DFT results

At the r2SCAN+rVV10 level, Ag(111) on Zr-ended CaZrO3(010) (orthorhombic perovskite structure) shows an interfacial distance of 2.35 angstrom.
At the r2SCAN with HSE06 band edges level, yttrium dihydride on silicon(111) (remark: this method failed its lab check) shows a Schottky barrier to the conduction band of 0.23 eV and a Schottky barrier to the valence band of 0.89 eV.
At the r2SCAN level, ScCu on 6H-SiC(000-1) shows a γ_int of 1.03 J/m2.
According to r2SCAN+rVV10 with HSE06 band edges, Ta3I7(110) grown on arsenic telluride (100) has an E_v(Ta3I7) - E_v(As2Te3) of -0.41 eV and an E_c(Ta3I7) - E_c(As2Te3) of 0.17 eV.